Simulation summary

[r2SCAN+rVV10] YGeF7 (Pmmn, no. 59): modulus of rigidity (G) = 32.9 GPa, elastic modulus = 82.5 GPa
[r2SCAN] Zr2Nb6Mn9Si2 (P-6m2, no. 187) (remark: the magnetic order is undecided): magnetic moment per atom = 0.13 μB per atom
[r2SCAN+U] CoFe3In3O10 (R3m, no. 160): ρ = 6.02 g/cc, energy above the convex hull of competing phases = 20 meV atom⁻¹
[r2SCAN] GeNb4Te8 (Imm2, no. 44): enthalpy of formation = -0.46 eV/atom